A surface Pt atom (bonded to 9 Pt, and to W of the adsorbate; 0.1 Å above the adsorbate-free surface's top heavy atom; one of 3 alike) beside the adsorbed product of the step WCl5 → WCl4* + Cl* on uncovered (111) face of platinum (adsorbed at a surface density of 0.94 × 10¹⁴ per cm²) was studied in r2SCAN on r2SCAN+rVV10 geometries (remark: the program warned about the relaxation's electronic state; the product may have lower forms), where its Bader effective charge of platinum in the ground state equals -0.13 e, its Q_Bader of Pt (final state, incl. core-hole charge) equals -0.06 e and its spread of the Pt 4f7/2 initial-state shifts across like atoms (highest minus lowest) equals 0.14 eV.
Within r2SCAN meta-GGA, substitutional Pt on the Ru site in amorphous Ru70Ta30 (mean value over the sites sampled) (remark: a learned potential made the glass) is found to have an atoms-in-molecules (AIM) charge on Pt of -0.99 e, a volume enclosed by the zero-flux surfaces around Pt of 17.7 Å3, a magnetic moment per Pt atom of 0 μB and a nearest-neighbour distance from Pt of 2.56 Å.
Pt migration by the vacancy mechanism in MoP in P-6m2 (on P's site, paired with a vacancy of P) was studied in r2SCAN meta-GGA, where its Bader charge of Pt in the lowest-energy configuration equals -0.94 e, its μ(Pt) in the lowest-energy state equals 0 μB, its defect-induced volume change upon relaxation, lowest-energy state equals 1.3 Å3, its d_min(Pt-Mo) in the lowest-energy configuration equals 2.54 Å and its d_min(Pt-P) in the lowest-energy configuration equals 3.09 Å.